DFT results

LAK on r2SCAN geometries run on amorphous In-Ga-Zn oxide (In:Ga:Zn = 2:1:1), Zn atom (bonded to 5 O; 3.70 Å from the defect) at an O vacancy with one H 2.1 Å away (charge -1; as H on metal; the missing O was bonded to 2 In and 1 Ga; the metals nearest to the vacant site are Ga at 1.5 Å, In at 1.7 Å, In at 2.3 Å, Ga at 3.8 Å and In at 3.9 Å) (remark: such values missed their lab check; a learned potential made the glass; metals trap two of the electrons, and in HSE06 such forms are almost never as stable as charge +1) finished: QCC C_Q for Zn-67 = -10.8 MHz
HSE06-D3(BJ)//r2SCAN+rVV10 with a ωB97M-V cluster correction run on β-phase Si₃N₄(0001) with 6.0 Si-H and 6.0 NH per square nanometre, etch step (*N)2(*NH)SiH + HCl(g) → (*N)2(*NH)SiCl + H2(g) (HCl replacing H), 1.50 nm² cell (remark: r2SCAN+rVV10 missed its lab check on barriers) finished: activation energy from the adsorbed state = 1.57 eV, energy of the transition state with respect to the infinitely separated reactants = 1.29 eV, ΔE‡_rev (adsorbed products → TS) = 2.34 eV
LAK ΔSCF on r2SCAN geometries run on non-crystalline In-Ga oxide of metal composition In:Ga = 1:2, O atom (of a hydroxyl; neighbours Ga at 1.83 Å (which has 4 O), In at 2.19 Å (6 O); H at 0.974 Å; 0.97 Å from the defect) at interstitial H (charge -1; as a hydroxyl; nearest metals Ga at 2.5 Å, In at 2.7 Å, Ga at 2.8 Å, Ga at 3.0 Å and In at 3.1 Å) (remark: a learned potential made the glass; metals trap two of the electrons, and in HSE06 such forms are almost never as stable as charge +1; without the cell's charged background, about 0.2 eV higher per unit of positive charge) finished: E_B(O 1s) − ⟨E_B(O 1s, defect-free film)⟩ = 1.16 eV
B3LYP-D4/C-PCM run on fourth intermediate in the aqueous cleavage of the Ge-Ge bond of Ge(OH)3-GeH3 (a cluster model of germanium) by water (helped by H3PO4), 3 further explicit waters, etchant at 1 mol/L, associative path; at this point: with the bond broken and a new group on the center finished: Ge–Ge(leaving group) distance = 4.857 Å
r2SCAN-D4/SMD//B3LYP-D4 with no outer waters run on aqueous conversion of [Mn(C4H4O6)(H2O)4]⁺ (octahedral, quintet, ligand bound by 1 alcohol O and 1 carboxyl O, protonated at alcohol O and carboxyl O) to [Mn(C4H5O6)(OH)(H2O)4]⁺ (octahedral, quintet, ligand bound by 1 carboxyl O, protonated at alcohol O ×2 and carboxyl O), balanced by liquid water; ligand, in any protonation state: L-tartrate (remark: not checked against measurements) finished: standard ΔG at 25 °C = 27.6 kJ/mol
PBE0-D3(BJ) on r2SCAN+rVV10 geometries run on low-density amorphous SiO₂, reaction Si-O + H2 → Si-H + H-O of one molecule with one Si-O bond, at one 1.61 Å bond picked as typical, with the attacked Si bonded to 4 O, and the leaving O to 2 Si at an angle of 125° to the bond (remark: the same calculation in r2SCAN+rVV10 missed its lab check on reaction energies; the glass is a bond-switching model) finished: energy change on reaction, starting from the free gas and the gas-free glass (negative when favoured) = 1.65 eV
rev-vdW-DF2 run on reaction 1/2 [Cu(iPr-amd)]2(g) + 1/2 Al(CH3)3(g) → Cu(s) + 1/2 Al(iPr-amd)(CH3)2(g) + 1/2 HiPr-amd(g) + 1/4 C2H4(g), HiPr-amd: N,N'-diisopropylacetamidine, iPr-amd: N,N'-diisopropylacetamidinate (remark: this method missed its lab check, putting depositions too far uphill) finished: reaction energy (electronic) = -1.11 eV, Gibbs free energy of reaction at 200 °C and 1 bar partial pressure of each gas = -1.31 eV, Gibbs free energy of reaction at 300 °C and 1 bar partial pressure of each gas = -1.35 eV, Gibbs free energy of reaction at 400 °C and 1 bar partial pressure of each gas = -1.40 eV
HSE06 hybrid DFT run on monoclinic HfO2 [P21/c], Si on Hf's site next to Ta on Hf's site, in its lowest form at each charge (remark: not checked against measurements) finished: (0/1-) CTL above the VBM = 4.75 eV, linear pressure coefficient of ε(0/-1) − E_VBM = 33 meV/GPa, d(E_C − E_T)/dp, 0/-1 level = -32 meV/GPa
HSE06 hybrid DFT run on silicon (Si), (Sn_Si–Pt_Si) defect complex, charge -1, spin 1/2, about C1 symmetry (remark: sensitive to the k-mesh) finished: total platinum spin population = 0.23 electrons, total silicon spin population = 0.76 electrons, total tin spin population = 0.01 electrons
r2SCAN+rVV10 run on B1-phase GaN with Be occupying 16.7% and Ge occupying 16.7% of cation sites, stress-free, one quasi-random Ga32Be8Ge8N48 cell (remark: not checked against measurements) finished: a-axis lattice constant = 4.190 Å
TASK on r2SCAN+rVV10 geometries run on 2H-MoS₂ (space group P63/mmc) with N replacing 2.08% of the S atoms (7.7×10²⁰ cm⁻³), bulk layered crystal, periodic array of neutral dopants, at the undoped r2SCAN+rVV10 lattice, no spin-orbit coupling (remark: the same calculation in HSE06 missed its lab check) finished: rigid-band optical mass of the undoped host at the same hole density = 0.821 m_e, unscreened ħω_p (undoped host, rigid bands, same hole concentration) = 1.14 eV
r2SCAN meta-GGA run on amorphous InGaZnO_x (In/Ga/Zn molar ratio 1/4/1), O atom (bonded to 2 Ga and 1 Zn; 3.16 Å from the defect) at interstitial H (charge -1; as H on metal; nearest metals Zn at 1.6 Å, Ga at 1.8 Å, Ga at 2.4 Å, Ga at 2.8 Å and Ga at 2.9 Å) (remark: such values missed their lab check; a learned potential made the glass; usually not the lowest form at this charge; includes a lasting rearrangement of the glass) finished: electric quadrupole coupling constant C_Q of the O-17 nucleus = 4.68 MHz, quadrupole asymmetry parameter η = 0.86